* ordered Hf<sub>0.5</sub>Zr<sub>0.5</sub> (P-6m2, hexagonal): WC N(E) within ~0.2 eV of E<sub>F</sub> 0.916 states/eV per atom, average Fermi velocity 3.273 10⁵ m/s
* VMo2CrN4 (P-6m2), +1.8% shear strain between [11-20] and [0001]: WC N(E) within ~0.2 eV of E<sub>F</sub> 0.464 states/eV per atom
* AgCuAl<sub>2</sub> (Imm2, orthorhombic): DFT-PBE N(E) within ~0.2 eV of E<sub>F</sub> 0.256 states/eV per atom, average Fermi velocity 9.076 10⁵ m/s, orientationally averaged unscreened plasma frequency 6.622 eV, directionally averaged resistivity–mean free path product 11.96 10⁻¹⁶ Ω m²
* HfTiNbN<sub>3</sub> (I4mm, tetragonal), under biaxial strain of +3% in the (110) plane, other dimensions fixed: DFT-PBEsol N(E) within ~0.2 eV of E<sub>F</sub> 0.357 states/eV per atom, mean biaxial stress (tension positive) 18.01 GPa
* YFeCu (Imma, orthorhombic), (001)-plane biaxial strain: -2%: DFT-PBE N(E) within ~0.2 eV of E<sub>F</sub> 1.025 states/eV per atom, degree of spin polarisation around E<sub>F</sub> -51.06 %, max. atomic spin moment m<sub>s</sub> 1.667 μ_B, E(ε) − E(0) 4.849 meV atom⁻¹, mean biaxial stress (tension positive) -2.658 GPa
* Zr2Si3C3Sn2 (P3m1), at 2 GPa: DFT-PBEsol N(E) within ~0.2 eV of E<sub>F</sub> 0.521 states/eV per atom
* Mn2Co2N (Cmmm), +0.5% uniaxial strain along [100]: DFT-PBE N(E) within ~0.2 eV of E<sub>F</sub> 0.716 states/eV per atom, max. atomic spin moment m<sub>s</sub> 2.507 μ_B, E(ε) − E(0) 0.157 meV atom⁻¹, applied uniaxial stress (σ > 0 for tension) 0.816 GPa
* LuB6 (Pm-3m): BLYP N(E) within ~0.2 eV of E<sub>F</sub> 0.123 states/eV per atom, VRH shear modulus G 59.94 GPa, Hill-averaged Young's modulus 160.6 GPa, single-crystal elastic constant C11 423.0 GPa, single-crystal elastic constant C12 38.38 GPa, single-crystal elastic constant C44 19.90 GPa